Crystal	Symmetry	Theory	Remark	Result
TiMoCu	P4/nmm	DFT (r2SCAN)	metallic, and in good metals electrons carry most of the heat	electronic thermal conductivity by Wiedemann Franz at 300 K 57 W/(m K); bulk over shear modulus 2.11; longitudinal sound speed 6.15 km/s; transverse sound speed 3.31 km/s; mean sound speed 3.70 km/s; Debye temperature 452 K; minimum lattice thermal conductivity 1.2 W/(m K)
Co5Pt4	I4/mmm, tetragonal	DFT (r2SCAN)	metallic, and in good metals electrons carry most of the heat	electronic thermal conductivity by Wiedemann Franz at 300 K (PBEsol) 120 W/(m K); bulk over shear modulus 2.55; longitudinal sound speed 4.77 km/s; transverse sound speed 2.42 km/s; mean sound speed 2.71 km/s; Debye temperature 343 K; minimum lattice thermal conductivity 0.97 W/(m K)
Mg2Pt5Cu	I4/mmm, tetragonal	DFT (r2SCAN)	metallic, and in good metals electrons carry most of the heat	electronic thermal conductivity by Wiedemann Franz at 300 K 73 W/(m K); bulk over shear modulus 2.32; longitudinal sound speed 4.44 km/s; transverse sound speed 2.32 km/s; mean sound speed 2.60 km/s; Debye temperature 315 K; minimum lattice thermal conductivity 0.84 W/(m K)
HoNi2Si2	I4/mmm, tetragonal	DFT (r2SCAN)	metallic, and in good metals electrons carry most of the heat	electronic thermal conductivity by Wiedemann Franz at 300 K 44 W/(m K); bulk over shear modulus 1.92; longitudinal sound speed 5.74 km/s; transverse sound speed 3.18 km/s; mean sound speed 3.54 km/s; Debye temperature 432 K; minimum lattice thermal conductivity 1.1 W/(m K)
CaPtGeSi2	I4mm, tetragonal	DFT (r2SCAN)	metallic, and in good metals electrons carry most of the heat	electronic thermal conductivity by Wiedemann Franz at 300 K 25 W/(m K); bulk over shear modulus 2.44; longitudinal sound speed 4.93 km/s; transverse sound speed 2.54 km/s; mean sound speed 2.84 km/s; Debye temperature 321 K; minimum lattice thermal conductivity 0.80 W/(m K)
ordered CoGa0.5Al0.5	Fm-3m, cubic	DFT (r2SCAN)	metallic, and in good metals electrons carry most of the heat	electronic thermal conductivity by Wiedemann Franz at 300 K 150 W/(m K); bulk over shear modulus 1.51; longitudinal sound speed 6.58 km/s; transverse sound speed 3.90 km/s; mean sound speed 4.32 km/s; Debye temperature 569 K; minimum lattice thermal conductivity 1.6 W/(m K)
BaAgAl6	P4/mmm	DFT (r2SCAN)	metallic, and in good metals electrons carry most of the heat	electronic thermal conductivity by Wiedemann Franz at 300 K 36 W/(m K); bulk over shear modulus 1.74; longitudinal sound speed 5.35 km/s; transverse sound speed 3.05 km/s; mean sound speed 3.39 km/s; Debye temperature 363 K; minimum lattice thermal conductivity 0.82 W/(m K)
Hf4BiAsP2	P-6m2, hexagonal	DFT (r2SCAN)	metallic, and in good metals electrons carry most of the heat	electronic thermal conductivity by Wiedemann Franz at 300 K 21 W/(m K); bulk over shear modulus 1.70; longitudinal sound speed 4.62 km/s; transverse sound speed 2.65 km/s; mean sound speed 2.95 km/s; Debye temperature 324 K; minimum lattice thermal conductivity 0.75 W/(m K)
YW2Si2C	P4/mmm	DFT (r2SCAN)	metallic, and in good metals electrons carry most of the heat	electronic thermal conductivity by Wiedemann Franz at 300 K 17 W/(m K); bulk over shear modulus 1.97; longitudinal sound speed 5.99 km/s; transverse sound speed 3.30 km/s; mean sound speed 3.67 km/s; Debye temperature 438 K; minimum lattice thermal conductivity 1.1 W/(m K)
TiMo3	Fm-3m	DFT (r2SCAN)	metallic, and in good metals electrons carry most of the heat	electronic thermal conductivity by Wiedemann Franz at 300 K 85 W/(m K); bulk over shear modulus 3.35; longitudinal sound speed 5.99 km/s; transverse sound speed 2.77 km/s; mean sound speed 3.12 km/s; Debye temperature 372 K; minimum lattice thermal conductivity 1.0 W/(m K)
Ti3InAl2	P4/mmm, tetragonal	DFT (r2SCAN)	metallic, and in good metals electrons carry most of the heat	electronic thermal conductivity by Wiedemann Franz at 300 K 43 W/(m K); bulk over shear modulus 1.59; longitudinal sound speed 6.48 km/s; transverse sound speed 3.79 km/s; mean sound speed 4.20 km/s; Debye temperature 486 K; minimum lattice thermal conductivity 1.2 W/(m K)
Ta4C2PS	P-6m2, hexagonal	DFT (r2SCAN)	metallic, and in good metals electrons carry most of the heat	electronic thermal conductivity by Wiedemann Franz at 300 K 21 W/(m K); bulk over shear modulus 1.88; longitudinal sound speed 5.61 km/s; transverse sound speed 3.13 km/s; mean sound speed 3.48 km/s; Debye temperature 435 K; minimum lattice thermal conductivity 1.2 W/(m K)